First-principles data

Formula, Space group, Functional, Result
Hf5Ru3, "P4/mmm, no. 123", PET-OMAD-S (machine-learned potential), heat of formation -0.53 eV per atom
GeTeF6, "R-3, no. 148", optB86b-vdW, hole eff. mass (directional harmonic avg.) 0.171 mₑ